First-principles data

hexagonal K$_{3}$EuSi$_{2}$O$_{7}$ [No. 194] / r2SCAN / effective hole mass parallel to the ab plane 13 m_0 / hole effective mass along c 12 m_0